DFT results

Within PBE0-D3(BJ)/SMD//B3LYP-D4, Si–O bond cleavage in Si(OH)3-OSi(OH)3 (a cluster model of SiO2) by H3PO4 in aqueous solution (3 further explicit waters, etchant at 1 mol/L, associative path) (remark: this method missed its lab check) is found to have a Gibbs energy of the reactant complex relative to the separated reactants (25 °C) of -7.2 kJ/mol.